DFT results

formula; space group; system; theory; remark; ⁸⁹Y hyperfine A-tensor eigenvalue of smallest magnitude [MHz]; ⁸⁹Y principal hyperfine coupling constant (intermediate in magnitude) [MHz]; yttrium-89 principal hyperfine coupling of greatest magnitude [MHz]
cubic Y2O3; Ia-3; vacancy of O, charge -1, spin 1/2, about C1 symmetry, nucleus: Y with 6 O at 2.24 to 2.38 Å, 3.9 Å from the atom with the most spin; DFT-HSE06; "hardly checked against measurements for such a metal; the orbital term is left out, and may be large; the isotropic part lacks core polarization"; -8.47; -9.45; -14.2